Computed values

Calculations on cubic Ca3Co2Ge3O12 in Ia-3d with r2SCAN+U yield a bulk modulus B0 of 140 GPa.
Calculations on orthorhombic Hf3BN2 in Immm with r2SCAN yield a magnetization M of 0.0 μB/atom.
With r2SCAN+rVV10, we obtain for the (100) surface of tetragonal HgAl2SiAs4 in I-4 a valence band maximum below the vacuum level of 5.3 eV.
With r2SCAN, we obtain for the (01-12) surface of rhombohedral strontium cadmium oxide SrCdO2 in R-3m a valence band maximum below the vacuum level of 5.0 eV.